Simulation summary

We ran HSE12s on Bi_Nb (site 3 of 3) in BaNb7O9 (space group P4/mmm, tetragonal) (substitution level 1/14) and found that its mean density of states in a window of roughly ±0.4 eV centred on EF is 0.173 states/eV per atom.
When Sb_Se (site 3 of 4) in W3VSe8 (space group P-6m2, hexagonal) (substitution level 1/24) is calculated with rev-vdW-DF2, the mean density of states in a window of roughly ±0.4 eV centred on EF is 0.345 states/eV per atom, the spin polarization near EF is -9.14 %, the total spin moment per cell is 2.4 μB and the maximum site-projected spin moment is 0.768 μB.
We ran HSE06 hybrid DFT on In_Cu× in CaCu4In (space group F-43m, cubic) (supercell of 24 atoms) and found that its mean density of states in a window of roughly ±0.4 eV centred on EF is 0.258 states/eV per atom.
We ran LDA (VWN) on Ru3Rh2CoAl6 (space group Immm, orthorhombic) and found that its mean density of states in a window of roughly ±0.4 eV centred on EF is 0.507 states/eV per atom.
When Vac_Cu× in Pd5Au2Cu (space group Pbam, orthorhombic) (supercell of 32 atoms) is calculated with optB88-vdW, the mean density of states in a window of roughly ±0.4 eV centred on EF is 1.111 states/eV per atom.
We ran r2SCAN+D3(BJ) on Cu_Ti in ZrTiTe4 (space group P2/m, monoclinic) (substitution level 1/4) and found that its mean density of states in a window of roughly ±0.4 eV centred on EF is 0.424 states/eV per atom.
When Ir3Ge (space group I4/mcm, tetragonal) is calculated with optB88-vdW, the mean density of states in a window of roughly ±0.4 eV centred on EF is 0.686 states/eV per atom.
We ran r2SCAN meta-GGA on Si_As (site 2 of 3) in Sr2MnCu3As4 (space group P-4m2, tetragonal) (substitution level 1/16) (remark: not the ground state) and found that its mean density of states in a window of roughly ±0.4 eV centred on EF is 0.208 states/eV per atom, its spin polarization near EF is 16.46 %, its total spin moment per cell is 19.31 μB and its maximum site-projected spin moment is 4.242 μB.